HfTi₅N₆ in P1̄, -2.4% (100) biaxial strain by GFN1-xTB (tight binding) => volume 9.0 Å³/atom